DFT results

crystal	case	theory	remark	common logarithm of the rate constant in s⁻¹ at T = 25 °C, given a molecule neighboring the bond	lg r at 25 °C (reaction frequency r per bond in s⁻¹, gas uptake equilibrated at 1 bar)
bridged organosilica glass (SiCOH) with 25% CH2 and 75% O bridges (simulated as Si32C16O48H32)	reaction Si-O + HBr → Si-Br + H-O of one molecule with one Si-O bond, single site chosen for a low-energy transition state: bond length 1.64 Å, Si under attack with 3 O and 1 C neighbors, departing O with 2 Si neighbors and a bond angle of 135°	transition-state theory on r2SCAN+rVV10	not checked against measurements; the glass is a bond-switching model; may be several orders of magnitude too high; rough, as the saddle's unstable mode wasn't resolved; no tunnelling or back reaction	-7.1	-13.1
amorphous carbon-doped silicon oxide (SiCOH) with a methyl/Si molar ratio of one third (represented by Si30C10O55H30)	reaction Si-O + HF → Si-F + H-O of one molecule with one Si-O bond, scission of a representative 1.62 Å bond, with 4 O around the attacked silicon and 2 Si subtending 132° at the leaving oxygen	transition-state theory on r2SCAN+rVV10	not checked against measurements; the glass is a bond-switching model; may be several orders of magnitude too high; the highest of 2 saddles; no tunnelling or back reaction	-12.2	-12.2